rev-vdW-DF2 run on α-cristobalite SiO2(101) with 4.9 single silanols per nm², band of the O-H stretch of hydrogen-bonded OH bonded to Hf and Si (one mode per cell) at the reacting site before the step O-HfBr3* + NH3 → O-HfBr2(NH2)* + HBr (earlier: HfBr4 binds at O-H and loses Br as HBr), 1.6 nm² cell (remark: such values missed their lab check in r2SCAN+rVV10) finished: harmonic wavenumber = 3368 cm-1